Calculated properties

Crystal; Case; Functional; Remark; Result
(La, Al)-codoped HfO2 in the antipolar Pbca structure (6.25% and 6.25% cation substitution, respectively, with compensating vacancies at 3.12% of O sites); relaxed lattice parameters and positions (zero stress), one Hf28La2Al2O62 SQS, no configurational averaging; r2SCAN+rVV10; -; "mean Bader charge of La 2.14 e; mean Bader charge of Hf 2.72 e; mean Bader charge of Al 2.59 e; mean Bader charge of O -1.38 e"
tetragonal (P42/nmc) HfO2 with La on 3.12% of the cation sites and Ta on 3.12% of the cation sites; stress-free, one quasi-random Hf30LaTaO64 cell; r2SCAN+rVV10; the tetragonal cell is distorted, and is tetragonal only on average; "mean Bader charge of La 2.15 e; mean Bader charge of Hf 2.74 e; mean Bader charge of Ta 3.03 e; mean Bader charge of O -1.36 e"
co-substituted orthorhombic Hf0.5Zr0.5O2 (space group Pbcn, No. 60) with 6.25% La occupancy of the cation sites and 3.12% F occupancy of the anion sites; relaxed lattice parameters and positions (zero stress), one Hf15Zr15La2O62F2 SQS, no configurational averaging; r2SCAN+rVV10; -; "mean Bader charge of La 2.20 e; mean Bader charge of Hf 2.73 e; mean Bader charge of Zr 2.70 e; mean Bader charge of O -1.36 e; mean Bader charge of F -0.82 e"
tetragonal (P42/nmc) ZrO2 with La on 12.5% of the cation sites and compensating vacancies on 3.12% of the O sites, with the dopants filling adjacent cation planes in turn, normal to the polar phase's c axis; stress-free, Zr28La4O62 cell; r2SCAN+rVV10; the tetragonal cell is distorted, and is tetragonal only on average; "mean Bader charge of La 2.16 e; mean Bader charge of Zr 2.69 e; mean Bader charge of O -1.35 e"